With diffusion Monte Carlo on cohesion (with LDA's fixed nodes), we obtain for beryllium phosphide (I-42d, #122) an E_coh (DMC) of 3.66 eV atom⁻¹.
When TeO2 (P41212) is measured, the cohesive energy is 3.57 eV per atom (heats of formation). Calculations on α-tellurium dioxide (P4_12_12, #92) with diffusion Monte Carlo on cohesion (with LDA's fixed nodes) yield an E_coh (DMC) of 3.51 eV atom⁻¹.